DFT results

| compound | space group | system | functional | remark | result |
|---|---|---|---|---|---|
| monoclinic ZrO$_{2}$ | - | vanadium on the Zr site, net spin 0 μB at charge +1 and 1 μB at charge 0 | HISS | such barriers missed their lab check, and real ones can be far lower | Marcus capture barrier (electron capture at charge +1) 1.80 eV |
| 2H-AlN | - | $\mathrm{H_{i}}$–$\mathrm{Sc_{Al}}$ center, net spin 0 μB at charge +1 and 1 μB at charge 0, in a metastable form at charge 0 | HISS | one charge is never the lowest (negative U); the carrier changes its orbital on the way; such barriers missed their lab check, and real ones can be far lower | Marcus capture barrier (electron capture at charge +1) 0.01 eV |
| 4H-SiC | P6$_{3}$mc | $\mathrm{Vac_{Si}}$–$\mathrm{Al_{Si}}$ center, on the hexagonal site of Si and the quasi-cubic site of Si, net spin 3 μB at charge -2 and 2 μB at charge -3 | DD-r2SCAN | the spin is unsure; the pair isn't bound at some charges; such barriers missed their lab check, and real ones can be far lower | Marcus capture barrier (electron capture at charge -2) 0.04 eV |
| bixbyite In$_{2}$O$_{3}$ | - | $\mathrm{C_{O}}$, net spin 1 μB at charge +3 and 0 μB at charge +2 | DFT-r2SCAN | it has rearranged away from the named sites; a lower state was found; one charge is never the lowest (negative U); the host also self-traps holes; from an extrapolated curve; such barriers missed their lab check, and real ones can be far lower | Marcus capture barrier (hole capture at charge +2) 0.00 eV |
| h-BN | - | $\mathrm{Vac_{N}}$, net spin 0 μB at charge +1 and 1 μB at charge 0 | DD-r2SCAN | other motions may carry the capture; such barriers missed their lab check, and real ones can be far lower | Marcus capture barrier (electron capture at charge +1) 1.02 eV |
| diamond cubic Si | Fd-3m | $\mathrm{Cu_{i}}$–$\mathrm{Zn_{Si}}$ center, net spin 2 μB at charge +1 and 1 μB at charge 0 | DFT-HSE06 | the spin is unsure; the carrier changes its orbital on the way; such barriers missed their lab check, and real ones can be far lower | Marcus capture barrier (electron capture at charge +1) 2.39 eV; classical capture barrier from the configuration-coordinate curves (hole capture at charge 0) 0.00 eV; Marcus capture barrier (hole capture at charge 0) 0.01 eV |
| monoclinic HfO$_{2}$ | P2$_{1}$/c | $\mathrm{H_{i}}$–$\mathrm{S_{O}}$ center, on the O site with 3 Hf neighbours at a mean 2.08 Å, net spin 1 μB at charge +2 and 0 μB at charge +1 | DFT-r2SCAN | it has rearranged away from the named sites; one charge is never the lowest (negative U); such barriers missed their lab check, and real ones can be far lower | Marcus capture barrier (electron capture at charge +2) 1.83 eV |
| anatase TiO$_{2}$ | - | $\mathrm{N_{O}}$, net spin 1 μB at charge 0 and 0 μB at charge -1 | HISS | one charge is never the lowest (negative U); the host also self-traps holes; such barriers missed their lab check, and real ones can be far lower | Marcus capture barrier (hole capture at charge -1) 0.22 eV |
| tetragonal SrTiO3 | I4/mcm | Rh on Ti's site, net spin 3 μB at charge +2 and 2 μB at charge +1 | DFT-HSE06 | depends on the cell's size; may include a distortion of the host itself; such barriers missed their lab check, and real ones can be far lower | Marcus capture barrier (electron capture at charge +2) 1.34 eV; classical capture barrier from the configuration-coordinate curves (hole capture at charge +1) 0.02 eV; Marcus capture barrier (hole capture at charge +1) 0.02 eV |
| cubic Y$_{2}$O$_{3}$ | Ia-3 | $\mathrm{Ge_{Y}}$, on the Y site with 6 O neighbours at a mean 2.28 Å, net spin 0 μB at charge +1 and 1 μB at charge 0 | DD-r2SCAN | one charge is never the lowest (negative U); other motions may carry the capture; the carrier changes its orbital on the way; one vibration describes it poorly; the host also self-traps holes; from an extrapolated curve; such barriers missed their lab check, and real ones can be far lower | Marcus capture barrier (hole capture at charge 0) 0.73 eV |
| zinc-blende GaAs | F-43m | Au on Ga's site, net spin 2 μB at charge 0 and 1 μB at charge -1 | DD-r2SCAN | the spin is unsure; such barriers missed their lab check, and real ones can be far lower | Marcus capture barrier (electron capture at charge 0) 1.49 eV; Marcus capture barrier (hole capture at charge -1) 0.28 eV |
| monoclinic InGaZnO$_{4}$ | P2/m | $\mathrm{Vac_{Ga}}$–$\mathrm{Hf_{In}}$ center, with its cations ordered, on the In site with 6 O neighbours at a mean 2.19 Å, net spin 2 μB at charge 0 and 1 μB at charge -1 | DFT-HSE06 | one charge is never the lowest (negative U); such barriers missed their lab check, and real ones can be far lower | Marcus capture barrier (electron capture at charge 0) 0.20 eV; Marcus capture barrier (hole capture at charge -1) 0.00 eV |
| rock salt MgO | - | $\mathrm{Ge_{Mg}}$, net spin 1 μB at charge +1 and 0 μB at charge 0 | DFT-r2SCAN | one charge is never the lowest (negative U); such barriers missed their lab check, and real ones can be far lower | Marcus capture barrier (electron capture at charge +1) 0.27 eV; classical capture barrier from the configuration-coordinate curves (hole capture at charge 0) 0.49 eV; Marcus capture barrier (hole capture at charge 0) 0.34 eV |
| alpha-quartz SiO$_{2}$ | - | $\mathrm{H_{i}}$–$\mathrm{Zr_{Si}}$ center, net spin 0 μB at charge +1 and 1 μB at charge 0 | HISS | one charge is never the lowest (negative U); such barriers missed their lab check, and real ones can be far lower | Marcus capture barrier (electron capture at charge +1) 0.30 eV |
| zinc-blende GaP | F-43m | vacancy of Ga, net spin 1 μB at charge -2 and 0 μB at charge -3 | DFT-HSE06 | such barriers missed their lab check, and real ones can be far lower | Marcus capture barrier (electron capture at charge -2) 0.77 eV; Marcus capture barrier (hole capture at charge -3) 0.74 eV |
| monoclinic Ga$_{2}$O$_{3}$ | - | $\mathrm{Vac_{Ga}}$–$\mathrm{S_{O}}$ center, on the Ga site with 4 O neighbours at a mean 1.84 Å and the O site with 3 Ga neighbours at a mean 1.91 Å, net spin 1 μB at charge -2 and 0 μB at charge -3 | DD-r2SCAN | one charge is never the lowest (negative U); the host also self-traps holes; such barriers missed their lab check, and real ones can be far lower | Marcus capture barrier (hole capture at charge -3) 1.73 eV |
| β-Si3N4 | P63/m | C on Si's site next to a vacancy of N, on the N site with 3 Si neighbours at a mean 1.73 Å, net spin 0 μB at charge +1 and 1 μB at charge 0 | DFT-HSE06 | other motions may carry the capture; such barriers missed their lab check, and real ones can be far lower | Marcus capture barrier (electron capture at charge +1) 0.67 eV |
| hexagonal La2O3 | P-3m1 | N on O's site, net spin 0 μB at charge +5 and 1 μB at charge +4 | DFT-HSE06 | an unsure charge correction; such barriers missed their lab check, and real ones can be far lower | Marcus capture barrier (electron capture at charge +5) 1.27 eV |
| zinc blende ZnSe | - | $\mathrm{Ge_{Zn}}$, net spin 0 μB at charge +2 and 1 μB at charge +1 | DFT-r2SCAN | such barriers missed their lab check, and real ones can be far lower | Marcus capture barrier (electron capture at charge +2) 0.23 eV; classical capture barrier from the configuration-coordinate curves (hole capture at charge +1) 0.02 eV; Marcus capture barrier (hole capture at charge +1) 0.01 eV |
| bromellite (BeO) | - | $\mathrm{Vac_{Be}}$, net spin 3 μB at charge +1 and 2 μB at charge 0 | DFT-HSE06 | the carrier changes its orbital on the way; such barriers missed their lab check, and real ones can be far lower | Marcus capture barrier (hole capture at charge 0) 0.01 eV |
| hexagonal GaN | - | $\mathrm{N_{i}}$–$\mathrm{Sc_{Ga}}$ center, net spin 1 μB at charge +2 and 2 μB at charge +1 | DFT-r2SCAN | the carrier changes its orbital on the way; one charge would lose its carrier to a band; from an extrapolated curve; such barriers missed their lab check, and real ones can be far lower | Marcus capture barrier (hole capture at charge +1) 0.29 eV |
| ordered Hf$_{0.5}$Zr$_{0.5}$O$_{2}$ | Pc | $\mathrm{Vac_{Zr}}$–$\mathrm{Vac_{O}}$ center, on the O site with 1 Hf + 2 Zr neighbours at a mean 2.11 Å, net spin 1 μB at charge -1 and 0 μB at charge -2 | DFT-r2SCAN | one charge is never the lowest (negative U); the carrier changes its orbital on the way; the host also self-traps holes; such barriers missed their lab check, and real ones can be far lower | Marcus capture barrier (hole capture at charge -2) 0.04 eV |
| alpha-Al$_{2}$O$_{3}$ | R-3c | $\mathrm{Mo_{Al}}$, net spin 1 μB at charge +2 and 2 μB at charge +1 | HISS | such barriers missed their lab check, and real ones can be far lower | Marcus capture barrier (hole capture at charge +1) 0.33 eV |
| cubic C | Fd-3m | $\mathrm{S_{C}}$, net spin 1 μB at charge +1 and 0 μB at charge 0 | DD-r2SCAN | other motions may carry the capture; the carrier changes its orbital on the way; such barriers missed their lab check, and real ones can be far lower | Marcus capture barrier (electron capture at charge +1) 0.48 eV |